| crystal | system | method | remark | quadrupole coupling C_Q of ⁷¹Ga [MHz] |
|---|---|---|---|---|
| a-In-Ga-O (cation ratio In:Ga = 1:1) | Ga atom (bonded to 4 O; 3.04 Å from the defect) at an O vacancy (charge +2; the missing O was bonded to 2 In and 1 Ga; nearest metals In at 2.1 Å, In at 2.7 Å, Ga at 3.0 Å, Ga at 3.0 Å and Ga at 3.2 Å) | LAK on r²SCAN geometries | such values missed their lab check; a learned potential made the glass; includes a lasting rearrangement of the glass | -14.9 |
| a-Ga2O3 | Ga atom (bonded to 4 O; 3.56 Å from the defect) at an O vacancy (charge 0; the missing O was bonded to 4 Ga; nearest metals Ga at 2.0 Å, Ga at 2.1 Å, Ga at 2.3 Å, Ga at 2.3 Å and Ga at 3.1 Å) | HSE06 on r²SCAN geometries | such values missed their lab check; a learned potential made the glass | 24.6 |